Computed values

Q: What does rev-vdW-DF2 give for Ge4SSe2Te [Pm] (-1.5% uniaxial strain along [010])?
A: The hole effective mass (harmonic mean over directions) is 0.304 mₑ, the E_strain is 0.974 meV atom⁻¹ and the applied uniaxial stress (σ > 0 for tension) is -0.813 GPa.

Q: What does DFT (PBEsol) give for rock-salt BaO [Fm-3m] (at 4 GPa)?
A: The hole effective mass (harmonic mean over directions) is 0.913 mₑ.

Task: estimate the LAK result for BaSrHfTiO6 [F-43m].
Answer: hole effective mass (harmonic mean over directions) 1.258 mₑ

Q: What does DFT-LDA give for Mn2SnMoO7 [Cm, monoclinic] (+2% biaxial strain in (001), no Poisson relaxation) (remark: doubtful)?
A: The hole effective mass (harmonic mean over directions) is 1.819 mₑ.

Q: What does PBE+D3(BJ) give for CsCdF2I [Pmmm] (+1% biaxial strain in the (001) plane)?
A: The hole effective mass (harmonic mean over directions) is 0.711 mₑ, the E_strain is 1.057 meV atom⁻¹ and the average in-plane stress (σxx + σyy)/2 (tensile > 0) is 0.616 GPa.

Q: What does DFT (PBEsol) give for GaAl2N3 [P3m1, trigonal] (uniaxial strain ε = +3% along [0001]) (remark: doubtful)?
A: The hole effective mass (harmonic mean over directions) is 0.553 mₑ.

Q: What does r2SCAN meta-GGA give for In5AlAs6 [P-4m2] (at 6 GPa)?
A: The hole effective mass (harmonic mean over directions) is 0.134 mₑ.

Q: What does DFT (PBE) give for BaPbHf2O6 [P4/mmm, tetragonal] (remark: doubtful)?
A: The hole effective mass (harmonic mean over directions) is 1.497 mₑ.

Task: estimate the DFT (PBE) result for lithium orthothiophosphate [I-42m, tetragonal] (ε_biax = +1.5% in the (110) plane) (remark: doubtful).
Answer: hole effective mass (harmonic mean over directions) 1.607 mₑ

Q: What does DFT (PBEsol) give for monoclinic caustic soda [P21/m, monoclinic] (remark: doubtful)?
A: The hole effective mass (harmonic mean over directions) is 1.291 mₑ.

Task: estimate the PBE+D3(BJ) result for ordered Hf0.5Ti0.5S2 [P-3m1, trigonal] (uniaxial strain ε = +2.4% along [0001]) (remark: doubtful: the gap is so narrow that the bands may be inverted).
Answer: hole effective mass (harmonic mean over directions) 0.281 mₑ

Task: estimate the GLLB-SC result for galena (lead sulphide) [Fm-3m, cubic] (uniaxial strain ε = +2.4% along [001]).
Answer: hole effective mass (harmonic mean over directions) 0.181 mₑ
In the lab, unstrained PbS (Fm-3m) shows a hole mass of 0.1 m_e.

Q: What does rev-vdW-DF2 give for BaSn3O4 [Cm, monoclinic] (remark: doubtful)?
A: The hole effective mass (harmonic mean over directions) is 1.286 mₑ.

Task: estimate the DFT (PBE) result for rhodium sesquioxide [R-3c, rhombohedral].
Answer: hole effective mass (harmonic mean over directions) 2.256 mₑ

Task: estimate the r2SCAN meta-GGA result for Pb2HfTiO6 [I4mm, tetragonal] (ε_biax = -2% in the (100) plane).
Answer: hole effective mass (harmonic mean over directions) 0.506 mₑ, E_strain 9.261 meV atom⁻¹ and average in-plane stress (σxx + σyy)/2 (tensile > 0) -5.518 GPa

Q: What does DFT (PBEsol) give for K2S2O4ClF [Pm, monoclinic] (remark: doubtful)?
A: The hole effective mass (harmonic mean over directions) is 0.671 mₑ.